Si adatom on ZrSi$_{2}$(130) (C49 phase, Si-terminated), most stable termination, unreconstructed; DFT-r2SCAN (remark: not checked against measurements; this ideal face wouldn't be stable in equilibrium); effective formation energy, measured from the perfectly stoichiometric bulk crystal at 300 °C: -0.46 eV
surface Si vacancy on Si-terminated PdSi(001) (MnP structure), most stable termination, unreconstructed; DFT-r2SCAN (remark: not checked against measurements; its lowest form is 2 × Si vacancy plus Si adatom; a lower form of the defect may exist; may depend on the cell's size; may not be converged with the cell's size; this ideal face wouldn't be stable in equilibrium); effective formation energy, measured from the perfectly stoichiometric bulk crystal at 300 °C: -2.04 eV
Si adatom on the Mo/Si-terminated (103) surface of C11b MoSi$_{2}$, bulk-terminated surface; DFT-r2SCAN (remark: not checked against measurements; may include the magnetism of the slab's underside; this ideal face wouldn't be stable in equilibrium; may not be converged with the cell's size); effective formation energy, measured from the perfectly stoichiometric bulk crystal at 300 °C: -0.12 eV